Calculated properties

According to r2SCAN, K2Se3 [Cmc2_1, orthorhombic] has an εs of 8.5.
At the r2SCAN+rVV10 level, AuK2Sb [Cmcm, orthorhombic] shows an εs of 11.7.
According to r2SCAN, CaBiO2Br [I4mm] has an εs of 17.1.
According to r2SCAN+rVV10, V2ZrO6F2 [C2/m, monoclinic] has an εs of 14.0.
At the r2SCAN+rVV10 level, TlNaCO3 [C2/m, monoclinic] shows an εs of 13.9.
According to HSE06, Cs2PbF6 [P-3m1] has an εs of 8.5.
At the r2SCAN level, Sr4I5F3 [P-62m] shows an εs of 11.8.
According to r2SCAN+D4, YSeCl [P2_1/m, monoclinic] has an εs of 8.5.
At the r2SCAN+rVV10 level, MoLiCsO4 [I-4, tetragonal] shows an εs of 5.4.
At the r2SCAN level, KTaMo2O9 [Cm] shows an εs of 28.8.
At the HSE06 level, NaSbO2 [C2/c] shows an εs of 10.8.
According to r2SCAN, WCa2O5 [Pna2_1, orthorhombic] has an εs of 26.8.
According to r2SCAN, TiPN3 [Pmc2_1, orthorhombic] has an εs of 25.8.
At the HSE06 level, YNbO4 [P2/c] shows an εs of 16.6.
According to r2SCAN+rVV10, TlSr2AsTe4 [Cm] has an εs of 22.8.
According to r2SCAN+rVV10, PbAgCl3 [R3c, rhombohedral] has an εs of 15.9.
According to r2SCAN, RbNa2O(OH) [I4mm] has an εs of 9.8.
At the r2SCAN+rVV10 level, TaNa7As4 [Pmn2_1, orthorhombic] shows an εs of 13.6.
At the r2SCAN level, Li2SbAs [P2_12_12_1, orthorhombic] shows an εs of 19.1.
According to r2SCAN, ZnLiKS2 [I-4m2, tetragonal] has an εs of 9.8.
According to r2SCAN, LiKSiF6 [P312, trigonal] has an εs of 4.6.
At the r2SCAN level, rock salt AgBr shows an εs of 12.4. Experiment gives it a static permittivity of 13.1 (rock-salt, at 1 MHz).
At the r2SCAN level, HfNiS2 [P3m1, trigonal] shows an εs of 26.9.
According to r2SCAN, TiCaF6 [Fm-3m, cubic] has an εs of 5.9.
According to r2SCAN, RuFeP4 [P2_1/c, monoclinic] has an εs of 30.5.
At the r2SCAN level, Li5NBr2 [Immm, orthorhombic] shows an εs of 7.7.
At the r2SCAN level, CdIn2SiP4 [I-42m] shows an εs of 12.6.
According to r2SCAN+rVV10, KBiI4O12 [P2_12_12, orthorhombic] has an εs of 15.7.
According to r2SCAN, ZnBa3O4 [R3m, rhombohedral] has an εs of 19.5.
At the PBEsol level, SrCs3Cl5 [Cm, monoclinic] shows an εs of 10.2.
According to HSE06, TiLiKO3 [C2/c, monoclinic] has an εs of 12.5.
According to r2SCAN+rVV10, NbO2Cl [P21/m] has an εs of 20.8.